Simulation summary

Compound  System  Functional  Remark  Energy of the most strongly bound state found (relative to the separated reactants) [eV]  Reaction energy (from the most strongly bound state found to the separated products) [eV]
HfF4(100)  ligand transfer F* + Sn(CH3)4 → CH3* + SnF(CH3)3, which hands CH3 to a top Hf atom (originally bonded to 6 F), 1.52 nm² cell  ωB97M-V//r²SCAN+rVV10  not checked against measurements  -0.87  2.04
fluorinated β-Ga2O3(010), with 11.6 F per nm²  ligand transfer F* + AlCl3 → Cl* + AlFCl2, which hands Cl to a top Ga atom (originally bonded to 3 F and 2 O), 1.37 nm² cell  RPBE//r²SCAN+rVV10  not checked against measurements; the surface is metastable, as it has a lower form  -1.54  1.11